First-principles data

When W$_3$Al$_2$N$_6$(0001) surface [P6$_3$22] is calculated with DFT-r2SCAN, the surface energy is 2.64 J/m².
We ran DFT-r2SCAN on AlNiNb$_6$(100) surface [Pm$\bar{3}$] and found that its surface energy is 2.36 J/m².
We ran DFT-r2SCAN on the (100) surface of LiBa3Sc2GaAs2O5 [I-4m2] and found that its surface energy is 0.96 J/m².
We ran DFT-r2SCAN on the (010) surface of K3NaAg4(NO3)4F4 [Pm] and found that its surface energy is 0.20 J/m².
When zinc-blende CrTe(100) surface is calculated with DFT-r2SCAN, the surface energy is 0.26 J/m².
When the (10-11) surface of Pd2PtCuHg2 [P3m1] is calculated with DFT-r2SCAN, the surface energy is 1.08 J/m².
We ran r2SCAN+rVV10 on the (110) surface of AgMn2AlTe4 [I-42m] and found that its surface energy is 0.48 J/m².
We ran DFT-r2SCAN on TiHfLa$_3$LiO$_9$(10$\bar{2}$) surface [P1] and found that its surface energy is 1.29 J/m².
We ran r2SCAN+rVV10 on Mg$_2$SbI(101) surface [I$\bar{4}$2d] and found that its surface energy is 0.38 J/m².
When the (010) surface of Y2CrC2 [Pnma] is calculated with DFT-r2SCAN, the surface energy is 1.33 J/m².
We ran DFT-r2SCAN on the (001) surface of Mn4Pt2Zn2C [P4/mmm] and found that its surface energy is 1.36 J/m².
We ran DFT-r2SCAN on Al$_2$ZnS$_4$(01$\bar{1}$2) surface [R32] and found that its surface energy is 0.31 J/m².